DFT results

r2SCAN meta-GGA predicts that LaIrGe<sub>2</sub>Si in I4mm has a unit-cell parameter a of 4.413 Å and a c lattice constant of 9.938 Å.
r2SCAN meta-GGA predicts that YIn<sub>2</sub>N<sub>3</sub> (yttrium indium nitride) in Immm has a unit-cell parameter a of 3.359 Å, a cell length b of 4.814 Å, a c lattice constant of 9.909 Å, a mass density of 7.473 g/cc, a mean NN distance of 2.333 Å and a mean Y–neighbor distance (6 nearest neighbors) of 2.396 Å.
HSE06 hybrid DFT predicts that Ga<sub>4</sub>AlP<sub>3</sub>Sb<sub>2</sub> in Cm has a unit-cell parameter a of 13.45 Å, a cell length b of 4.054 Å, a c lattice constant of 9.907 Å, a mass density of 4.540 g/cc, a mean NN distance of 2.421 Å and a conventional unit cell angle β of 119.6 deg.
DFT (PBEsol) predicts that the Fe-Pt compound FePt<sub>2</sub> in I4/mmm has a unit-cell parameter a of 2.722 Å, a c lattice constant of 11.30 Å, a mass density of 17.69 g/cc, a mean NN distance of 2.621 Å and a shortest interatomic distance of 2.621 Å.